LiCl·6H2O in Fmm2 by r2SCAN+D3 -> ΔEf -1.1 eV atom⁻¹
MoTl2Br4 in P4/mmm by r2SCAN+U -> ΔEf -0.9 eV atom⁻¹
Cr2Cs3Br2Cl7 in Cm by r2SCAN+U -> ΔEf -1.8 eV atom⁻¹
ScSr2AsO6 in Fm-3m by HSE -> ΔEf -2.7 eV atom⁻¹
Lu6B14O21Cl18 in P1 by r2SCAN+rVV10 -> ΔEf -2.6 eV atom⁻¹
Pb15V2S3 in P-3m1 by GGA-PBEsol -> ΔEf -0.2 eV atom⁻¹
TcZnCu2O6 in Cmmm by r²SCAN -> ΔEf -0.9 eV atom⁻¹
Mn2SiSe4 olivine by r²SCAN -> ΔEf -0.8 eV atom⁻¹